* Al3CuAu2 (P-3m1): HSE density of states within about 0.2 eV of the Fermi level 0.216 states/eV per atom
* Ge7Si3 (Imm2): r²SCAN lowest optical phonon at the zone centre (negative if imaginary) 70.27 cm⁻¹